orthorhombic LuNiRu [Imma], (011)-oriented surface, slab: large / RPBE / adsorption energy of H2O by RPBE: -0.77 eV / adsorption energy of NH3 by RPBE: -0.83 eV / adsorption energy of H2O less that of NH3 by RPBE: 0.062 eV
orthorhombic W₂Si [Fddd], slab: large / RPBE / adsorption energy of H2O by RPBE: -0.68 eV / adsorption energy of NH3 by RPBE: -1.16 eV / adsorption energy of H2O less that of NH3 by RPBE: 0.484 eV